Task: estimate the PBEsol result for Sc2MgHf [Pmm2].
Answer: heat of formation 0.1 eV/atom